DFT results

Task: estimate the PW91 result for S-phase Al2CuMg(001) surface (3.6-Å-thick slab) (remark: doubtful: it includes the strain energy of another functional's geometry).
Answer: surface energy 1.4 J/m2

Task: estimate the PET-OMAD-S (machine-learned potential) result for PdPt(110) surface [I4_1/amd] (9.8-Å-thick slab).
Answer: surface energy 2.0 J/m2

Task: estimate the DFT-PBEsol result for fluorite CdF2(111) surface (15.8-Å-thick slab) (remark: doubtful: it includes the strain energy of another functional's geometry).
Answer: surface energy 0.4 J/m2

Task: estimate the PET-MAD-S 1.6 (machine-learned potential) result for ZnSiN2(11-20) surface [P3m1] (4.6-Å-thick slab).
Answer: surface energy 1.5 J/m2

Q: What does DFT-PBE give for Ni2Fe3(110) surface [I4/mmm] (7.1-Å-thick slab)?
A: The surface energy is 2.4 J/m2.

Q: What does PBE+D3(BJ) give for the (10-10) surface of wurtzite ZnTe [P63mc] (14.8 Å film) (remark: doubtful: it includes the strain energy of another functional's geometry)?
A: The surface energy is 0.5 J/m2.
Experiment gives ZnTe (F-43m) a surface energy of 0.56 J/m² ((110) face, fracture energy, fracture experiments).

Task: estimate the MACE-MPA-0 (machine-learned potential) result for GaIn2As2Sb(100) surface [Imm2] (4.3-Å-thick slab).
Answer: surface energy 0.4 J/m2

Task: estimate the DFT-PBEsol result for the (100) surface of TiTaS2 [Imm2] (9.8 Å film) (remark: doubtful: it includes the strain energy of another functional's geometry).
Answer: surface energy 1.9 J/m2

Task: estimate the PET-MAD-S 1.6 (machine-learned potential) result for BaLi4P2(110) surface [I4_1/amd] (8.2-Å-thick slab).
Answer: surface energy 0.9 J/m2

Q: What does DFT-PBE give for the (11-20) surface of InGaAlAs3 [P3m1] (8.3 Å film)?
A: The surface energy is 0.5 J/m2.

Task: estimate the MACE-MPA-0 (machine-learned potential) result for the (101) surface of RuNiSi4 [P4/mmm] (9.5 Å film).
Answer: surface energy 1.2 J/m2

Q: What does vdW-DF-cx give for the (001) facet of VO2(R) (5.6-Å-thick slab) (remark: doubtful: it includes the strain energy of another functional's geometry)?
A: The surface energy is 1.5 J/m2.